{"compound": "IrRu3Si4", "space_group": "Pm", "method": "PET-OMat-S (machine-learned potential)", "ΔH_f [eV atom⁻¹]": -0.61}
{"compound": "GaAl2BN4", "space_group": "Ama2", "method": "PBE+D3(BJ)", "remark": "doubtful: it includes the strain energy of another functional's geometry", "ΔH_f [eV atom⁻¹]": -0.97}
{"compound": "Pt7PdGeSi7", "space_group": "Pm", "method": "PBEsol", "ΔH_f [eV atom⁻¹]": -0.69}
{"compound": "orthorhombic InGaSe₂", "space_group": "I222", "method": "PET-MAD-S 1.6 (machine-learned potential)", "ΔH_f [eV atom⁻¹]": -0.51}
{"compound": "orthorhombic Ni₂Si", "lab value": "formation enthalpy -140.7 kJ/mol, or -0.4861 eV/atom (298 K)", "method": "r2SCAN", "remark": "doubtful: it includes the strain energy of another functional's geometry", "ΔH_f [eV atom⁻¹]": -0.53}
{"compound": "Eu2OSe", "space_group": "R-3m", "method": "PBE", "ΔH_f [eV atom⁻¹]": -2.30}
{"compound": "Cs2TlBiCl6", "space_group": "Fm-3m", "method": "PBEsol", "ΔH_f [eV atom⁻¹]": -1.46}
{"compound": "TaSnTe4", "system": "sheet", "method": "PBEsol", "ΔH_f [eV atom⁻¹]": -0.19}